Computed values

[r2SCAN] C₂CaLiN (No. 8): net magnetization = 0.0 μB/atom
[r2SCAN] hafnium oxysulfide (HfOS) (No. 129): net magnetization = 0.0 μB/atom
[r²SCAN+rVV10] elpasolite CoF₆K₂Na: net magnetization = 0.0 μB/atom
[r2SCAN] Bi₂CsGaO₅ (No. 12): net magnetization = 0.0 μB/atom
[r2SCAN] Cs₂O₃Pb (No. 63): net magnetization = 0.0 μB/atom
[PBE] Li₂SbTl (No. 225): net magnetization = 0.0 μB/atom
[r²SCAN+rVV10] AuCl₆Cs₂I (No. 139): net magnetization = 0.0 μB/atom
[r2SCAN] AlC₂Ta₃ MAX phase: net magnetization = 0.0 μB/atom
[PBE] SiTa₂Zr (No. 141): net magnetization = 0.0 μB/atom
[r²SCAN+rVV10] CsLuO₂ (No. 129): net magnetization = 0.0 μB/atom
[PBE] rhenium monocarbide (ReC) (No. 51): net magnetization = 0.0 μB/atom
[PBE+U] MnCrO4 (Cmcm): net magnetization = 0.8 μB/atom; vs measured: Mn0.5Cr0.5O2 (alloy, orthorhombically distorted rutile, CaCl2 type, Pnnm): saturation moment per atom 0.107 μB